DFT results

orthorhombic Zr3O3N2 (Cmcm) by DFT-r2SCAN => shear modulus 74 GPa, Young's modulus 196 GPa
fluorite-type CoSi2 (Fm-3m) by DFT-r2SCAN => shear modulus 80 GPa, Young's modulus 212 GPa; vs observed: Young's modulus 160 GPa
orthorhombic Ca3Ga4O9 (calcium gallium oxide) (Cmm2) by DFT-r2SCAN => shear modulus 44 GPa, Young's modulus 115 GPa
SmLu3O6 (Ia-3) by DFT-r2SCAN => shear modulus 70 GPa, Young's modulus 183 GPa
AlHCl2 (Immm) by r²SCAN+rVV10 => shear modulus 23 GPa, Young's modulus 56 GPa
SiBCP (P3m1) by DFT-r2SCAN => shear modulus 172 GPa, Young's modulus 397 GPa
tetragonal LiInP2 (lithium indium phosphide) (P-42_1m) by r²SCAN+rVV10 => shear modulus 25 GPa, Young's modulus 62 GPa
La3Al2I4 (P-3m1) by DFT-r2SCAN => shear modulus 11 GPa, Young's modulus 26 GPa